Computed values

DD-PBE0 on HSE06 geometries run on 4H-silicon carbide, magnesium on the silicon site, 4H polytype, charge 0, spin 1, on the quasi-cubic site of Si, about Cs symmetry, nucleus: C with 3 Si at 1.84 to 1.85 Å and 1 Mg at 2.11 Å, 3.47 Å from the atom with the most spin, mean of 2 alike finished: isotropic HFCC for ¹³C = 13.7 MHz, ¹³C anisotropic hyperfine parameter b (A∥ = a + 2b) = 16.7 MHz, ∫(ρ↑ − ρ↓) dV over the atom's Voronoi cell = 0.356 electrons